DFT results

compound  case  functional  remark  result
cobalt cluster (n = 6) on a bare TiN(100) substrate  lowest in energy among the heaped or upright isomers  r2SCAN+rVV10  -  smallest Co-Co separation within the cluster 2.25 angstrom; shortest bond length to surface N 1.87 angstrom; cluster charge by Bader (QTAIM) partitioning -0.28 e; ms of the cluster (Hirshfeld, net) 11.2 μ_B; binding energy of the cluster to the surface, relative to the free cluster in the same frozen geometry (positive if bound) 8.22 eV
a 5-atom Co cluster on Ru(0001), with a quarter layer of O in hcp hollows (2×2)  lowest flat-lying form  r2SCAN+rVV10  the slab's magnetism may be an artefact  smallest Co-Co separation within the cluster 2.30 angstrom; shortest bond length to surface O 1.96 angstrom; cluster charge by Bader (QTAIM) partitioning 1.37 e; ms of the cluster (Hirshfeld, net) 10.2 μ_B; binding energy of the cluster to the surface, relative to the free cluster in the same frozen geometry (positive if bound) 10.45 eV
a 5-atom Co cluster on Cu(111)  lowest flat-lying form  r2SCAN+rVV10  -  smallest Co-Co separation within the cluster 2.34 angstrom; shortest bond length to surface Cu 2.41 angstrom; cluster charge by Bader (QTAIM) partitioning 0.48 e; ms of the cluster (Hirshfeld, net) 10.4 μ_B; binding energy of the cluster to the surface, relative to the free cluster in the same frozen geometry (positive if bound) 8.82 eV
a 5-atom Co cluster on bare β-Si3N4(0001)  lowest flat-lying form  r2SCAN+rVV10  the surface is metastable, as it has a lower form  smallest Co-Co separation within the cluster 2.34 angstrom; shortest bond length to surface N 1.90 angstrom; cluster charge by Bader (QTAIM) partitioning 2.26 e; ms of the cluster (Hirshfeld, net) 6.4 μ_B; binding energy of the cluster to the surface, relative to the free cluster in the same frozen geometry (positive if bound) 15.28 eV
Co_4/m-HfO2(-111) (clean surface)  lowest in energy among the heaped or upright isomers  r2SCAN+rVV10  -  smallest Co-Co separation within the cluster 2.23 angstrom; shortest bond length to surface O 1.92 angstrom; cluster charge by Bader (QTAIM) partitioning 0.43 e; ms of the cluster (Hirshfeld, net) 6.4 μ_B; binding energy of the cluster to the surface, relative to the free cluster in the same frozen geometry (positive if bound) 5.26 eV
a 5-atom Co cluster on bare β-Mo2N(001)  lowest heaped or upright form  PBEsol  -  smallest Co-Co separation within the cluster 2.16 angstrom; shortest bond length to surface N 1.80 angstrom; cluster charge by Bader (QTAIM) partitioning -0.32 e; ms of the cluster (Hirshfeld, net) 6.8 μ_B; binding energy of the cluster to the surface, relative to the free cluster in the same frozen geometry (positive if bound) 10.98 eV
Co_5 on unpassivated Si(100) p(2×2) (buckled-dimer reconstruction)  lowest in energy among the heaped or upright isomers  r2SCAN+rVV10  an atom lies within the surface; its magnetic state differs between methods  smallest Co-Co separation within the cluster 2.32 angstrom; shortest bond length to surface Si 2.18 angstrom; ms of the cluster (Hirshfeld, net) 6.0 μ_B; binding energy of the cluster to the surface, relative to the free cluster in the same frozen geometry (positive if bound) 13.37 eV
cobalt cluster (n = 4) on a bare TaC(100) substrate  lowest-energy flat-lying configuration  r2SCAN+rVV10  -  smallest Co-Co separation within the cluster 2.47 angstrom; shortest bond length to surface C 1.88 angstrom; cluster charge by Bader (QTAIM) partitioning 0.09 e; ms of the cluster (Hirshfeld, net) 7.6 μ_B; binding energy of the cluster to the surface, relative to the free cluster in the same frozen geometry (positive if bound) 9.27 eV